Computed values

| formula | space group | functional | result | expt. |
|---|---|---|---|---|
| orpiment (arsenic trisulfide) | - | r2SCAN+rVV10 | shear elastic modulus 14 GPa; E 34 GPa | As2S3 (amorphous): shear modulus = 6 GPa; As2S3 (amorphous, glass): Young's modulus = 16 GPa |
| Au3AsSe4 (021) surface | Pmn2_1 | r2SCAN+rVV10 | specific surface energy 0.3 J/m^2 | - |